DFT results

HSE06 run on an O vacancy with added 2 H near the interface of monoclinic HfO2(001) on amorphous SiO2, 2.5 Å into the monoclinic HfO2 from interface 1 (remark: one site in one model; this method missed its lab check) finished: (+2/0) charge transition level above the VBM of monoclinic HfO₂ = 3.65 eV, (0/-2) charge transition level above the VBM of monoclinic HfO₂ = 5.20 eV